According to DFT-r2SCAN, SiGe [P3m1] has a formation enthalpy of 0.02 eV per atom.
At the optB88-vdW level, NbMo3 [Cmmm] (+1% uniaxial strain along [010]) shows a V/N of 16.4 Å³/atom.
According to RPBE, SnSi<sub>3</sub> [R3m] ([0001] axis strained by +3%, remaining dimensions unchanged) (remark: without LO-TO splitting) has a maximum zone-center phonon frequency (no LO-TO splitting) of 433 cm^-1.
According to DFT-PBEsol, Cu<sub>2</sub>Mn<sub>3</sub>VO<sub>8</sub> [R-3m] has a density of 5.688 g cm⁻³, an average nearest-neighbor distance ⟨d<sub>NN</sub>⟩ of 1.942 angstrom, a lattice constant a of 5.753 angstrom, a c-axis lattice parameter of 14.38 angstrom and a ⟨d<sub>NN</sub>⟩ (Cu site, 4-fold coordination) of 1.962 angstrom.